Calculated properties

compound, space group, system, measured, method, remark, surface energy [J m-2]
AlWMo, I4mm, "(100) surface, 8.1 Å film", -, DFT (r2SCAN), -, 3.03
(100)-oriented Ga4AlP5 surface, I-4m2, 3.9 Å thick film, -, PBE+D3(BJ), doubtful: it includes the strain energy of another functional's geometry, 0.88
(001)-oriented Pt2Mo-type VNi2 surface, -, 3.8 Å thick film, -, DFT-PBEsol, -, 3.13
(11-20)-oriented TaPbS2 surface, P63/mmc, 8.2 Å thick film, -, r2SCAN+rVV10, doubtful: it includes the strain energy of another functional's geometry, 1.37
MgGeN2 (magnesium germanium nitride), P3m1, "(11-20) surface plane, 4.9 Å thick film", -, DFT-PBE, -, 1.22
(010)-oriented PdNiGe2 surface, P21/m, 5.3 Å thick film, -, PW91, doubtful: it includes the strain energy of another functional's geometry, 1.13
(100)-oriented TaVO5 surface, Pmn21, 3.8 Å thick film, -, DFT-PBEsol, doubtful: it includes the strain energy of another functional's geometry, 0.58
thortveitite (Sc2Si2O7), C2/m, "(110) surface, 5.1 Å film", -, PET-OMAD-S (machine-learned potential), -, 1.02
In2B, Pnnm, "(001) surface, 5.7 Å film", -, DFT-PBE, -, 0.63
(11-20)-oriented LaTiAl4 surface, P6/mmm, 8.9 Å thick film, -, DFT-PBE, doubtful: it includes the strain energy of another functional's geometry, 1.08
(10-10)-oriented wurtzite cadmium(II) selenide surface, -, 14.9 Å thick film, -, DFT-PBEsol, -, 0.30
(110)-oriented Li2PdGa surface, F-43m, 12.8 Å thick film, -, PET-MAD-S 1.6 (machine-learned potential), -, 0.96
(10-10)-oriented WTiC2 surface, R-3m, 3.5 Å thick film, -, DFT (r2SCAN), doubtful: it includes the strain energy of another functional's geometry, 2.84
(111)-oriented Cu3Au-type HfRh3 surface, -, 9.1 Å thick film, -, PET-OMat-S (machine-learned potential), -, 1.93
FeSb2 (iron diantimonide), Pnnm, "(010) surface plane, 9.6 Å thick film", -, SevenNet-0 (machine-learned potential), -, 0.94
(110)-oriented zircon-type lanthanum orthovanadate surface, -, 5.3 Å thick film, -, DFT (r2SCAN), -, 0.74
(100)-oriented rutile-type silicon(IV) oxide surface, -, 8.5 Å thick film, SiO2 (phase not stated): mean surface energy = 0.287 J/m² (surface free energy in vacuo), r2SCAN+D3(BJ), doubtful: it includes the strain energy of another functional's geometry, 1.65
(100)-oriented Nb3Ga2 surface, P4/mbm, 3.5 Å thick film, -, DFT-PBE, -, 2.31
(001)-oriented ε-iron monosilicide surface, P213, 11.2 Å thick film, -, SCAN, doubtful: it includes the strain energy of another functional's geometry, 2.85
(10-10)-oriented HfTi2N3 surface, P-3m1, 7.9 Å thick film, -, PET-OMat-S (machine-learned potential), -, 2.47
Ga3AlP2As2, Cm, "(010) surface, 7.9 Å film", -, revPBE, doubtful: it includes the strain energy of another functional's geometry, 0.56
(111)-oriented β-plumbous fluoride surface, -, 17.0 Å thick film, -, DFT-PBEsol, -, 0.23
(11-20)-oriented Ga2Al3As5 surface, R3m, 8.1 Å thick film, -, DFT-PBEsol, doubtful: it includes the strain energy of another functional's geometry, 0.79
CoNiSi4, I41/amd, "(110) surface, 5.7 Å film", -, DFT (r2SCAN), doubtful: it includes the strain energy of another functional's geometry, 1.84